With PBEsol, we obtain for RuAgZn2 (P4/mmm) a calculated band gap of 0.00 eV.